Calculated properties

crystal & symmetry & system & functional & result \\
\hline
rhombohedral Zn3InScO6 & R3m & uniaxially strained by +2% along [11-20] & r2SCAN & a-axis lattice constant 3.378 Å; unit-cell edge length c 41.50 Å; crystallographic density D_x 5.406 g/cm³; average nearest-neighbour interatomic distance 1.992 Å; minimum distance from Zn to its nearest neighbors 1.936 Å; maximum distance from Zn to its first-shell neighbors 2.055 Å \\
monoclinic GeHf2O6 & C2 & +3.6% equibiaxial strain in (100) & PBE & a-axis lattice constant 9.802 Å; lattice parameter b 6.245 Å; unit-cell edge length c 6.626 Å; crystallographic density D_x 4.304 g/cm³; average nearest-neighbour interatomic distance 1.847 Å; minimum distance from O to its nearest neighbors 1.761 Å \\
tetragonal MnFeNi6 & P4/mmm & -1.6% equibiaxial strain in (001) & LDA & a-axis lattice constant 3.398 Å; unit-cell edge length c 14.08 Å; crystallographic density D_x 9.458 g/cm³; average nearest-neighbour interatomic distance 2.403 Å; minimum distance from Fe to its nearest neighbors 2.403 Å; maximum distance from Fe to its first-shell neighbors 2.446 Å \\
rhombohedral CdZnSSe & R3m & -0.5% equibiaxial strain in (0001) & PBEsol & a-axis lattice constant 3.996 Å; unit-cell edge length c 20.20 Å; crystallographic density D_x 5.152 g/cm³; average nearest-neighbour interatomic distance 2.433 Å; minimum distance from Zn to its nearest neighbors 2.400 Å; maximum distance from Zn to its first-shell neighbors 2.429 Å \\
tetragonal ordered Zr0.25Ti0.75Co & P4/mmm & - & PBE & a-axis lattice constant 4.265 Å; unit-cell edge length c 6.163 Å \\
B2PN & - & 2D sheet & PBEsol & a-axis lattice constant 2.820 Å; lattice parameter b 5.037 Å; average nearest-neighbour interatomic distance 1.558 Å; separation of the outermost nuclei along the surface normal 0.000 Å; minimum distance from B to its nearest neighbors 1.454 Å; maximum distance from B to its first-shell neighbors 1.548 Å \\
orthorhombic WMoIrPt & Pmm2 & uniaxially strained by +2% along [001] & r2SCAN & a-axis lattice constant 2.745 Å; lattice parameter b 4.446 Å; unit-cell edge length c 4.978 Å; crystallographic density D_x 18.23 g/cm³; average nearest-neighbour interatomic distance 2.735 Å; minimum distance from Mo to its nearest neighbors 2.729 Å \\
rhombohedral Zr5Al2C3 & R-3m & uniaxially strained by -1.6% along [0001] & PBEsol & a-axis lattice constant 3.313 Å; unit-cell edge length c 50.61 Å; crystallographic density D_x 5.653 g/cm³; average nearest-neighbour interatomic distance 2.417 Å; minimum distance from C to its nearest neighbors 2.240 Å; maximum distance from C to its first-shell neighbors 2.364 Å \\